DFT results

| Compound | Space group | Case | Theory | Remark | Result | experimental value |
|---|---|---|---|---|---|---|
| monoclinic Mo2S3Te | #12 | two-dimensional (2D) nanosheet, 3-layer slab | rVV10 | doubtful | ionization potential 4.51 eV | - |
| tetragonal Ta2Nb2Ru | #139 | (110) face, d_slab = 4.5 Å | SevenNet-l3i5 (machine-learned potential) | - | surface formation energy 1.94 J/m2 | - |
| tetragonal CeFe2P2 | #139 | (100) face, d_slab = 7.6 Å | mBEEF | - | work function 4.18 eV | - |
| tetragonal YAu2Ga2 | #129 | (100) face, d_slab = 6.4 Å | HISS | - | work function 4.37 eV | - |
| rhombohedral In2Al3P3Sb2 | #160 | (11-20) face, d_slab = 8.3 Å | HISS | - | calculated smallest direct gap 2.019 eV | - |
| CdSn3Te4 | P4/mmm | (110) surface, 12.4 Å film | HISS | doubtful | calculated smallest direct gap 0.830 eV | CdSn3Te4 (rock salt, Fm-3m): optical gap = 0.8 eV (film, direct, optical transmittance) |
| orthorhombic SrCa5Zn6 | #65 | - | DFT-r2SCAN | - | average volume per atom 25.1 Å3/atom | - |
| InGa4AsSb4 | Cm | (010) surface, 6.5 Å film | PET-MAD-S 1.6 (machine-learned potential) | - | surface formation energy 0.55 J/m2 | - |
| monoclinic VMo4Ge3 | #15 | neutral germanium vacancy (Vac_Ge) (next to 2 Ge and 8 Mo), 32-atom supercell | DFT-r2SCAN | - | N(E) within ~0.4 eV of EF 0.654 states/eV per atom | - |
| rhombohedral SrUO4 | #166 | - | TPSSh | - | calculated largest energy gap near the Fermi level 3.043 eV; calculated E_LUMO − E_HOMO 3.043 eV | - |
| corundum-type Ga2O3 | - | (0001) face, d_slab = 4.5 Å | rSCAN | - | ionization potential 6.38 eV | - |
| orthorhombic ZrCuAl | #74 | hafnium-for-zirconium substitution (Hf_Zr), 25% Hf-doped | DFT-r2SCAN | - | N(E) within ~0.4 eV of EF 0.891 states/eV per atom | - |
| trigonal Ta2V2CN3 | #156 | neutral carbon-on-nitrogen antisite (C_N) (site 1 of 3), supercell size: 32 atoms, reference: pure elements | DFT-r2SCAN | - | formation energy 1.70 eV | - |
| monoclinic Sr2AlBiO6 | #14 | germanium-for-aluminum substitution (Ge_Al), 1 of 4 replaced | SG4 | - | calculated largest energy gap near the Fermi level 1.953 eV; calculated E_LUMO − E_HOMO 0.000 eV | - |
| LiMoOsAl | F-43m | (110) surface, 10.6 Å film | HSEsol | - | N(E) within ~0.2 eV of EF 0.426 states/eV per atom | - |
| AgVF6 | R-3 | Au substituting for Ag, 1 in 4 | DFT-r2SCAN | doubtful | cell parameter along the c axis 14.58 Å | - |
| orthorhombic Al6S2OSe6 | #44 | - | DFT-PBEsol | - | average volume per atom 23.3 Å3/atom | - |
| tetragonal Sr6MgAg | #139 | (100) face, d_slab = 8.6 Å | BLYP | - | work function 1.01 eV | - |
| Nb3VCr2Co2 | I4mm | - | DFT-PBEsol | - | B0 227 GPa | - |
| orthorhombic Hf3Nb3B4 | #38 | - | DFT-PBEsol | - | N(E) within ~0.4 eV of EF 0.605 states/eV per atom; mixing energy relative to Nb3B2 and Hf3B2 in the P4/mbm structure -10.32 meV atom⁻¹ | - |
| tetragonal Pt3In | #139 | (100) face, d_slab = 4.1 Å | DFT-PBEsol | - | work function 5.00 eV | - |
| trigonal InAl5P3Sb3 | #156 | neutral antimony vacancy (V_Sb) (site 1 of 3), supercell size: 48 atoms, reference: pure elements | vdW-DF-cx | doubtful: it includes the strain energy of another functional's geometry | formation energy 0.93 eV | - |
| monoclinic NiPd7B4 | #8 | - | optB88-vdW | doubtful: it includes the strain energy of another functional's geometry | formation energy per atom -0.21 eV/atom | - |
| Nb4MnFe3 | Im-3m | - | HISS | - | calculated band gap 0.00 eV | - |
| monoclinic BiIn3Se6 | #11 | tin-for-indium substitution (Sn_In) (site 2 of 3), 1 of 12 replaced | BEEF-vdW | doubtful: it includes the strain energy of another functional's geometry | ΔE_sub 0.57 eV | - |
| orthorhombic Cu2HgSiSe2Te2 | #42 | - | DFT (LDA) | - | calculated E_LUMO − E_HOMO 0.000 eV | - |
| triclinic Pb8SeSTe6 | #2 | - | DFT-r2SCAN | - | mixing energy relative to Pb4STe3 and Pb4SeTe3 in the C2/m structure 0.608 meV atom⁻¹ | - |
| hexagonal LaGa3 | #194 | silicon-for-gallium substitution (Si_Ga), 1 of 18 replaced | DFT-r2SCAN | - | N(E) within ~0.4 eV of EF 0.275 states/eV per atom | - |
| monoclinic Ti2VTa2C5 | #8 | - | SCAN+rVV10 | - | calculated band gap 0.00 eV | - |
| Au3Cu | Pm-3m | - | DFT (LDA) | - | N(E) within ~0.4 eV of EF 0.299 states/eV per atom | - |
| 9R-BaRuO3 | - | hydrogen-for-oxygen substitution (H_O) (site 1 of 2), 1 of 18 replaced | DFT-HSE06 | - | N(E) within ~0.4 eV of EF 0.282 states/eV per atom | - |
| Zn2Mo3O8 | P63mc | Ta substituting for Mo, 1 in 6 | DFT-PBEsol | doubtful: this method may have relaxed the cell to another structure than the given one | ΔE_sub -1.51 eV | - |